| Crystal | Space group | System | Functional | Mean electron mass [electron masses] |
|---|---|---|---|---|
| Sn3Se5S | R3 | - | PBE+D3(BJ) | 0.28 |
| PbGeSi4N8 | Pm | - | DFT (PBEsol) | 0.51 |
| BiSbI6 | R3 | sheet, 2 layers | PBE+D3(BJ) | 0.35 |
| CdCl2 | R-3m | - | r2SCAN+D3(BJ) | 0.38 |
| Sc2Ge2S5 | P-3m1 | - | GLLB-SC | 0.41 |
| Cs2PtF6 | Fm-3m | - | DFT-LDA | 2.04 |
| 1T-SnS2 | - | nanosheet, N = 2 layers | r2SCAN+D3(BJ) | 0.39 |
| GeSiO4 | P21/c | - | DFT (PBE) | 0.32 |